Relaxed structures from a DFT study of W substituting for Al at the Σ5 (210)[001] symmetric tilt grain boundary in CsCl-type RuAl

They can include metastable forms and reference structures, such as a clean host or a free molecule. Learned potentials proposed many of the starting structures, and made any amorphous part.

A slab (Al101Ru102W, net moment 1.7 μB), relaxed in r2SCAN with the first 36 atoms held:
204
Lattice="8.9491 0 0 0 13.3405 0 0 0 34.93" pbc="T T F"
Al 1.495 3.651 14.6
Al 4.478 3.651 14.6
Al 7.461 3.651 14.6
Ru 0.003 8.196 14.879
Ru 2.986 8.196 14.879
Ru 5.969 8.196 14.879
Ru 0.003 1.522 14.97
Ru 2.986 1.522 14.97
Ru 5.969 1.522 14.97
Al 1.495 12.817 15.51
Al 4.478 12.817 15.51
Al 7.461 12.817 15.51
Ru 1.495 6.225 15.707
Ru 4.478 6.225 15.707
Ru 7.461 6.225 15.707
Ru 0.003 10.901 16.637
Ru 2.986 10.901 16.637
Ru 5.969 10.901 16.637
Al 1.495 8.833 16.731
Al 4.478 8.833 16.731
Al 7.461 8.833 16.731
Al 1.495 2.046 16.805
Al 4.478 2.046 16.805
Al 7.461 2.046 16.805
Ru 0.003 4.036 16.999
Ru 2.986 4.036 16.999
Ru 5.969 4.036 16.999
Al 1.495 5.83 18.106
Al 4.478 5.83 18.106
Al 7.461 5.83 18.106
Al 1.495 12.474 18.094
Al 4.478 12.474 18.094
Al 7.461 12.474 18.094
Ru 0.003 7.904 18.471
Ru 2.986 7.904 18.471
Ru 5.969 7.904 18.471
Al 1.494 0.737 6.458
Al 4.501 0.722 6.511
Al 7.438 0.722 6.51
Al 1.495 7.349 6.503
Al 4.472 7.355 6.495
Al 7.466 7.354 6.495
Ru 0.004 5.462 7.01
Ru 2.985 5.462 7.01
Ru 5.969 5.475 7.005
Ru 0.001 12.17 6.996
Ru 2.988 12.17 6.996
Ru 5.969 12.167 7.013
Al 1.494 10.198 7.648
Al 1.495 3.537 7.708
Al 4.491 3.553 7.719
Al 7.446 3.554 7.719
Al 4.496 10.213 7.697
Al 7.443 10.213 7.696
Ru 0.004 1.574 8.306
Ru 2.986 1.573 8.306
Ru 5.97 1.579 8.319
Ru 0.001 8.244 8.275
Ru 2.988 8.245 8.275
Ru 5.97 8.221 8.269
Al 1.495 6.183 8.996
Al 4.472 6.181 8.996
Al 7.466 6.18 8.996
W 1.494 12.82 8.998
Al 4.492 12.858 9.005
Al 7.446 12.859 9.005
Ru 0.004 4.18 9.687
Ru 2.985 4.18 9.687
Ru 5.969 4.192 9.698
Ru 0.002 10.852 9.68
Ru 2.987 10.852 9.68
Ru 5.969 10.865 9.682
Al 4.503 8.845 10.328
Al 7.436 8.845 10.329
Al 1.494 8.858 10.325
Al 1.495 2.235 10.414
Al 4.481 2.239 10.413
Al 7.457 2.239 10.413
Ru 0.001 0.219 10.998
Ru 2.989 0.22 10.997
Ru 5.97 0.226 10.989
Ru 5.97 6.842 10.98
Ru 0.003 6.855 10.973
Ru 2.986 6.855 10.973
Al 1.495 4.869 11.645
Al 4.468 4.867 11.647
Al 7.471 4.867 11.647
Al 1.495 11.538 11.667
Al 4.491 11.545 11.651
Al 7.447 11.545 11.651
Ru 0.001 9.56 12.328
Ru 2.99 9.56 12.328
Ru 5.969 9.552 12.344
Ru 0.004 2.949 12.46
Ru 2.986 2.949 12.46
Ru 5.97 2.966 12.462
Al 4.476 7.549 12.892
Al 7.463 7.549 12.892
Al 1.495 7.556 12.889
Al 1.495 0.893 12.964
Al 4.494 0.899 12.97
Al 7.445 0.899 12.97
Ru 0.002 12.211 13.641
Ru 2.988 12.211 13.641
Ru 5.969 12.207 13.649
Ru 0.005 5.59 13.728
Ru 2.985 5.59 13.728
Ru 5.969 5.589 13.73
Al 1.495 10.282 14.36
Al 4.475 10.283 14.359
Al 7.463 10.283 14.358
Ru 0.003 1.187 18.533
Ru 2.986 1.187 18.533
Ru 5.969 1.187 18.533
Al 1.495 3.24 19.198
Al 4.478 3.24 19.198
Al 7.461 3.24 19.198
Al 1.495 9.862 19.256
Al 4.478 9.863 19.254
Al 7.46 9.863 19.254
Ru 0.004 5.191 19.944
Ru 2.986 5.191 19.944
Ru 5.97 5.19 19.943
Ru 0.004 11.814 19.919
Ru 2.986 11.814 19.919
Ru 5.97 11.814 19.918
Al 1.495 0.504 20.577
Al 4.478 0.504 20.577
Al 7.461 0.504 20.577
Al 1.495 7.211 20.564
Al 4.478 7.21 20.563
Al 7.461 7.21 20.563
Ru 0.003 2.506 21.189
Ru 2.986 2.506 21.189
Ru 5.969 2.506 21.188
Ru 0.002 9.169 21.229
Ru 2.989 9.169 21.229
Ru 5.97 9.169 21.23
Al 1.495 4.488 21.914
Al 4.479 4.488 21.914
Al 7.46 4.488 21.914
Al 1.495 11.144 21.946
Al 4.479 11.145 21.946
Al 7.461 11.145 21.946
Ru 0.002 6.517 22.576
Ru 2.988 6.517 22.576
Ru 5.97 6.516 22.574
Ru 0.004 13.147 22.566
Ru 2.986 13.147 22.566
Ru 5.969 13.147 22.566
Al 1.495 1.827 23.182
Al 4.48 1.827 23.182
Al 7.459 1.827 23.182
Al 1.495 8.498 23.22
Al 4.483 8.495 23.232
Al 7.457 8.495 23.232
Ru 0.001 3.82 23.885
Ru 2.988 3.82 23.885
Ru 5.969 3.822 23.887
Ru 0.003 10.452 23.942
Ru 2.987 10.452 23.942
Ru 5.97 10.454 23.944
Al 1.495 5.826 24.503
Al 4.482 5.831 24.51
Al 7.457 5.831 24.51
Al 1.495 12.466 24.57
Al 4.479 12.463 24.568
Al 7.461 12.463 24.568
Ru 0.001 1.121 25.17
Ru 2.99 1.121 25.17
Ru 5.97 1.118 25.172
Ru 0.014 7.797 25.363
Ru 2.977 7.797 25.362
Ru 5.97 7.791 25.382
Al 1.496 3.061 25.828
Al 4.489 3.072 25.835
Al 7.452 3.072 25.835
Al 1.496 9.877 25.922
Al 4.478 9.862 25.925
Al 7.463 9.862 25.925
Ru 0.008 5.104 26.472
Ru 2.983 5.103 26.472
Ru 5.97 5.136 26.498
Ru 0.001 11.91 26.662
Ru 2.992 11.911 26.662
Ru 5.971 11.904 26.663
Al 1.496 0.567 27.178
Al 4.482 0.569 27.184
Al 7.459 0.569 27.184
Ru 1.496 7.079 27.325
Ru 4.419 7.085 27.334
Ru 7.52 7.085 27.334
Ru 0.005 2.545 27.848
Ru 2.987 2.545 27.848
Ru 5.97 2.547 27.859
Ru 0.022 9.133 27.89
Ru 2.971 9.134 27.89
Ru 5.971 9.091 27.879
Al 1.496 4.474 28.375
Al 4.473 4.477 28.381
Al 7.468 4.477 28.381
Al 4.485 11.038 28.426
Al 7.456 11.037 28.426
Al 1.496 11.072 28.432

A slab (Al101Ru102W, net moment 1 μB), relaxed in r2SCAN with the first 36 atoms held:
204
Lattice="8.9491 0 0 0 13.3405 0 0 0 34.93" pbc="T T F"
Al 1.495 3.651 14.6
Al 4.478 3.651 14.6
Al 7.461 3.651 14.6
Ru 0.003 8.196 14.879
Ru 2.986 8.196 14.879
Ru 5.969 8.196 14.879
Ru 0.003 1.522 14.97
Ru 2.986 1.522 14.97
Ru 5.969 1.522 14.97
Al 1.495 12.817 15.51
Al 4.478 12.817 15.51
Al 7.461 12.817 15.51
Ru 1.495 6.225 15.707
Ru 4.478 6.225 15.707
Ru 7.461 6.225 15.707
Ru 0.003 10.901 16.637
Ru 2.986 10.901 16.637
Ru 5.969 10.901 16.637
Al 1.495 8.833 16.731
Al 4.478 8.833 16.731
Al 7.461 8.833 16.731
Al 1.495 2.046 16.805
Al 4.478 2.046 16.805
Al 7.461 2.046 16.805
Ru 0.003 4.036 16.999
Ru 2.986 4.036 16.999
Ru 5.969 4.036 16.999
Al 1.495 5.83 18.106
Al 4.478 5.83 18.106
Al 7.461 5.83 18.106
Al 1.495 12.474 18.094
Al 4.478 12.474 18.094
Al 7.461 12.474 18.094
Ru 0.003 7.904 18.471
Ru 2.986 7.904 18.471
Ru 5.969 7.904 18.471
Al 1.495 0.7 6.54
Al 4.478 0.7 6.54
Al 7.461 0.7 6.54
Al 1.495 7.336 6.501
Al 4.478 7.336 6.501
Al 7.461 7.336 6.501
Ru 0.003 5.449 7.019
Ru 2.986 5.449 7.019
Ru 5.969 5.449 7.019
Ru 0.003 12.149 7.021
Ru 2.986 12.149 7.021
Ru 5.969 12.149 7.021
Al 1.495 3.527 7.738
Al 4.478 3.527 7.738
Al 7.461 3.527 7.738
Al 1.495 10.204 7.707
Al 4.478 10.204 7.706
Al 7.461 10.204 7.706
Ru 0.003 1.567 8.327
Ru 2.986 1.567 8.327
Ru 5.969 1.567 8.327
Ru 0.003 8.225 8.272
Ru 2.986 8.225 8.272
Ru 5.969 8.225 8.272
Al 1.495 6.178 9.002
Al 4.478 6.178 9.002
Al 7.461 6.178 9.002
Al 1.495 12.86 9.025
Al 4.478 12.86 9.025
Al 7.461 12.86 9.025
Ru 0.003 4.186 9.704
Ru 2.986 4.186 9.704
Ru 5.969 4.186 9.704
Ru 0.003 10.868 9.675
Ru 2.986 10.868 9.675
Ru 5.969 10.868 9.674
Al 1.495 8.878 10.322
Al 4.478 8.878 10.322
Al 7.461 8.878 10.322
Al 1.495 2.233 10.421
Al 4.478 2.233 10.421
Al 7.461 2.233 10.421
Ru 0.004 0.225 11
Ru 2.986 0.225 11
Ru 5.97 0.225 11
Ru 0.004 6.863 10.974
Ru 2.987 6.863 10.974
Ru 5.97 6.863 10.974
Al 1.495 4.878 11.65
Al 4.478 4.878 11.65
Al 7.461 4.878 11.65
Al 1.495 11.549 11.64
Al 4.478 11.549 11.64
Al 7.461 11.549 11.64
Ru 0.004 9.561 12.336
Ru 2.986 9.561 12.336
Ru 5.97 9.561 12.336
Ru 0.004 2.964 12.469
Ru 2.987 2.964 12.469
Ru 5.97 2.963 12.469
Al 1.495 7.555 12.891
Al 4.478 7.556 12.891
Al 7.461 7.556 12.891
Al 1.495 0.892 12.957
Al 4.478 0.892 12.957
Al 7.461 0.892 12.957
Ru 0.003 12.207 13.645
Ru 2.986 12.207 13.645
Ru 5.969 12.207 13.644
Ru 0.004 5.592 13.73
Ru 2.986 5.592 13.73
Ru 5.97 5.592 13.73
Al 1.495 10.282 14.362
Al 4.478 10.282 14.362
Al 7.461 10.282 14.361
Ru 0.004 1.187 18.536
Ru 2.986 1.187 18.536
Ru 5.969 1.187 18.535
Al 1.495 3.24 19.198
Al 4.479 3.239 19.201
Al 7.46 3.239 19.201
Al 1.495 9.859 19.26
Al 4.476 9.859 19.257
Al 7.463 9.859 19.258
Ru 0.004 5.19 19.945
Ru 2.987 5.19 19.945
Ru 5.97 5.19 19.945
Ru 0.003 11.812 19.913
Ru 2.987 11.812 19.913
Ru 5.97 11.814 19.907
Al 1.495 0.494 20.586
Al 4.478 0.499 20.581
Al 7.461 0.499 20.581
Al 1.495 7.208 20.564
Al 4.476 7.209 20.564
Al 7.464 7.209 20.564
Ru 0.005 2.497 21.19
Ru 2.985 2.497 21.19
Ru 5.97 2.5 21.192
Ru 0.006 9.17 21.241
Ru 2.985 9.17 21.241
Ru 5.97 9.163 21.227
Al 1.495 4.484 21.912
Al 4.475 4.479 21.913
Al 7.464 4.479 21.913
Al 1.495 11.147 21.93
Al 4.498 11.15 21.921
Al 7.441 11.149 21.921
Ru 0.002 6.511 22.578
Ru 2.989 6.511 22.578
Ru 5.97 6.506 22.575
Ru 2.991 13.131 22.574
Ru 5.97 13.148 22.572
Ru 8.948 13.13 22.575
Al 1.495 1.814 23.191
Al 4.469 1.819 23.188
Al 7.47 1.819 23.188
Al 1.495 8.476 23.232
Al 4.483 8.486 23.219
Al 7.457 8.486 23.219
Ru 0.01 3.812 23.886
Ru 2.98 3.812 23.886
Ru 5.97 3.809 23.882
Ru 5.97 10.449 23.943
Ru -0.001 10.458 23.945
Ru 2.991 10.458 23.944
Al 1.495 5.822 24.51
Al 4.476 5.803 24.502
Al 7.463 5.803 24.502
Al 1.495 12.488 24.563
Al 4.492 12.475 24.579
Al 7.447 12.475 24.579
Ru 0.004 1.112 25.195
Ru 2.987 1.112 25.194
Ru 5.97 1.135 25.178
Ru 3.003 7.789 25.371
Ru 5.97 7.785 25.357
Ru 8.937 7.79 25.371
Al 1.495 3.077 25.843
Al 4.457 3.072 25.828
Al 7.482 3.072 25.828
W 1.496 9.868 25.95
Al 4.501 9.871 25.935
Al 7.44 9.871 25.935
Ru 0.005 5.142 26.499
Ru 2.985 5.143 26.5
Ru 5.97 5.088 26.461
Ru 0.015 11.901 26.671
Ru 2.977 11.901 26.67
Ru 5.971 11.924 26.68
Al 1.496 0.583 27.219
Al 4.494 0.598 27.202
Al 7.445 0.598 27.202
Ru 4.575 7.085 27.34
Ru 7.365 7.085 27.339
Ru 1.494 7.079 27.363
Ru 5.97 2.584 27.847
Ru 2.992 2.564 27.864
Ru 8.947 2.564 27.864
Ru 3.005 9.145 27.903
Ru 8.936 9.145 27.903
Ru 5.971 9.157 27.895
Al 1.496 4.484 28.404
Al 4.479 4.505 28.388
Al 7.461 4.505 28.388
Al 1.496 11.07 28.513
Al 4.492 11.078 28.461
Al 7.449 11.078 28.461
